Compound; Symmetry; Case; Theory; Remark; Result
otherwise clean AlAs(110) surface; -; "reaction H2(g) + Cl* → H* + HCl(g) (exchange with a surface group; the molecule's H atom bonds to the surface group's Cl atom, and the rest of the molecule stays on the surface) at a surface Al atom, H bonded to a neighbouring As, A = 1.36 nm² per cell"; r²SCAN+rVV10; "not checked against measurements; the products lie above the transition state; the saddle covers only part of the step"; "surface reaction barrier from the adsorbed reactant, E_act 0.90 eV; transition state energy with respect to the isolated reactants 0.75 eV; ΔE‡_overall, largest rise from any state to a subsequent one, desorption step included 1.75 eV"
AlH2Cp adsorbed on Al/Ru-terminated RuAl(110); -; -; detailed balance with unit sticking on rev-vdW-DF2; "this method missed its lab check on binding energies; an adsorbate's ring lies on the surface, and has nearly left its metal"; "log10 of the thermal desorption rate constant k_des in s⁻¹ at 200 °C -27.0; log10 of the thermal desorption rate constant k_des in s⁻¹ at 300 °C -19.1; log10 of the thermal desorption rate constant k_des in s⁻¹ at 400 °C -13.5"
α-quartz germanium oxide; P3121; yttrium substituting for germanium, M_tot = 1 μ_B at q = 0, M_tot = 0 μ_B at q = -1; DFT-r2SCAN; the same atoms are lower as another defect; "generalized coordinate change ΔQ, charge states 0/-1 7.99 amu^½ Å; maximum atomic displacement between charge states 0 and -1 0.64 Å"
Cd; P63/mmc; cleavage on the (0001) plane, cut between atomic planes 2.90 Å apart; DFT-r2SCAN; -; "normal traction Tn at rigid opening δ = 0.15 Å 1.56 GPa; normal traction Tn at rigid opening δ = 0.3 Å 2.43 GPa; normal traction Tn at rigid opening δ = 0.45 Å 2.96 GPa; normal traction Tn at rigid opening δ = 0.6 Å 3.18 GPa; normal traction Tn at rigid opening δ = 0.68 Å 3.20 GPa; normal traction Tn at rigid opening δ = 0.8 Å 3.15 GPa"